DFT results

compound	space group	case	lab value	functional	remark	result
Fe3 Ta2 Zr1	P4/mmm	ε_biax = +2.4% in the (001) plane	-	MN15-L	-	magnetic moment 0.52 μB per atom
C5H8F4N2O	C2/c	-	-	HSE06+D3(BJ)	-	calculated smallest direct gap 6.439 eV
B2 Nb1	P63/mmc	at the lattice parameters of WB2	unstrained B2 Nb1 (P6/mmm): Debye temperature 617 K (calorimetric, low temperature, acoustic modes only convention, low-temperature heat capacity)	r²SCAN	doubtful	transverse speed of sound in a polycrystal 6.120 km/s; elastic Debye temperature 964.0 K
cubic TiS2	Fd-3m	-	TiS2 (C6 (CdI2 type), P-3m1): optical gap 0.7 eV (298 K, near-stoichiometric, slightly Ti-rich)	LDA	-	calculated band gap 0.00 eV